Calculated properties

Q: What does r²SCAN give for an In atom (bonded to 6 O; 3.24 Å from the defect) at interstitial H (charge -1; as H on metal; nearest metals Ga at 1.5 Å, Ga at 2.5 Å, Ga at 2.7 Å, In at 2.9 Å and In at 3.2 Å) in amorphous 2:3:1 indium-gallium-zinc oxide (remark: such values missed their lab check, which had only other elements; a learned potential made the glass; usually not the lowest form at this charge; the sign means little, as η is near 1)?
A: The ¹¹⁵In nuclear quadrupole coupling constant (C_Q) is -115 MHz and the η$_Q$ is 0.95.

Q: What does r²SCAN give for an In atom (bonded to 6 O; 2.74 Å from the defect) at interstitial H (charge +1; as a hydroxyl; nearest metals Zn at 2.5 Å, In at 2.5 Å, Ga at 2.7 Å, In at 2.7 Å and In at 2.9 Å) in amorphous 2:1:1 indium-gallium-zinc oxide (remark: such values missed their lab check, which had only other elements; a learned potential made the glass; includes a lasting rearrangement of the glass)?
A: The ¹¹⁵In nuclear quadrupole coupling constant (C_Q) is 175 MHz and the η$_Q$ is 0.42.

Task: estimate the LAK on r²SCAN geometries result for an In atom (bonded to 5 O; 2.65 Å from the defect) at an O vacancy (charge 0; the missing O was bonded to 4 In; nearest metals In at 2.0 Å, In at 2.1 Å, In at 2.5 Å, In at 2.7 Å and Ga at 3.4 Å) in amorphous 4:1:1 indium-gallium-zinc oxide (remark: such values missed their lab check, which had only other elements; a learned potential made the glass).
Answer: ¹¹⁵In nuclear quadrupole coupling constant (C_Q) -200 MHz

Q: What does HSE06 on r²SCAN geometries give for an In atom (bonded to 6 O; 2.48 Å from the defect) at interstitial H (charge +1; as a hydroxyl; nearest metals Zn at 2.4 Å, In at 2.5 Å, Zn at 2.5 Å, In at 2.9 Å and Zn at 3.1 Å) in amorphous In-Zn oxide (In:Zn = 2:1) (remark: such values missed their lab check, which had only other elements; a learned potential made the glass)?
A: The ¹¹⁵In nuclear quadrupole coupling constant (C_Q) is -121 MHz.